crystal & theory & remark & result \\
\hline
amorphous silicon strontium potassium oxide (Sr/(Si+Sr+K) = 0.21, K/(Si+Sr+K) = 0.16) & r2SCAN+rVV10 & a learned potential made the glass; this method failed its lab check; its conductivities tend to be low & Allen–Feldman κ at 100 K 0.375 W/m·K; Allen–Feldman κ at 150 K 0.479 W/m·K; Allen–Feldman κ at 200 K 0.551 W/m·K; Allen–Feldman κ at 250 K 0.602 W/m·K; Allen–Feldman κ at 400 K 0.697 W/m·K; Allen–Feldman κ at 500 K 0.733 W/m·K \\
amorphous aluminum silicon oxide (Si/(Al+Si) = 0.3) & r2SCAN+rVV10 & a learned potential made the glass; this method failed its lab check; its conductivities tend to be low & Allen–Feldman κ at 600 K 1.54 W/m·K \\
amorphous ITO (In:Sn = 68:32) & r2SCAN+rVV10 & a learned potential made the glass; this method failed its lab check; its conductivities tend to be low & Allen–Feldman κ at 100 K 0.435 W/m·K; Allen–Feldman κ at 150 K 0.573 W/m·K; Allen–Feldman κ at 200 K 0.669 W/m·K; Allen–Feldman κ at 250 K 0.735 W/m·K; Allen–Feldman κ at 400 K 0.836 W/m·K; Allen–Feldman κ at 500 K 0.866 W/m·K \\
amorphous Se-Ag (17 at.% Ag, balance Se) & r2SCAN+rVV10 & a learned potential made the glass; this method failed its lab check; its conductivities tend to be low & Allen–Feldman κ at 600 K 0.170 W/m·K \\
amorphous hafnium yttrium strontium oxide (Y/(Hf+Y+Sr) = 0.22, Sr/(Hf+Y+Sr) = 0.08) & r2SCAN+rVV10 & a learned potential made the glass; this method failed its lab check; its conductivities tend to be low & Allen–Feldman κ at 100 K 0.417 W/m·K; Allen–Feldman κ at 150 K 0.566 W/m·K; Allen–Feldman κ at 200 K 0.676 W/m·K; Allen–Feldman κ at 250 K 0.753 W/m·K; Allen–Feldman κ at 400 K 0.874 W/m·K; Allen–Feldman κ at 500 K 0.911 W/m·K \\
amorphous As-Te-Sb-Ge (37 at.% Te, 16 at.% Sb and 8 at.% Ge, balance As) & r2SCAN+rVV10 & a learned potential made the glass; this method failed its lab check; its conductivities tend to be low & Allen–Feldman κ at 600 K 0.151 W/m·K \\
amorphous (Zr₀.₆₄Hf₀.₃₆)O₂ & r2SCAN+rVV10 & a learned potential made the glass; this method failed its lab check; its conductivities tend to be low & Allen–Feldman κ at 600 K 1.11 W/m·K \\
amorphous tin indium aluminum oxide (In/(Sn+In+Al) = 0.24, Al/(Sn+In+Al) = 0.07) & r2SCAN+rVV10 & a learned potential made the glass; this method failed its lab check; its conductivities tend to be low & Allen–Feldman κ at 100 K 0.431 W/m·K; Allen–Feldman κ at 150 K 0.574 W/m·K; Allen–Feldman κ at 200 K 0.676 W/m·K; Allen–Feldman κ at 250 K 0.749 W/m·K; Allen–Feldman κ at 400 K 0.863 W/m·K; Allen–Feldman κ at 500 K 0.898 W/m·K \\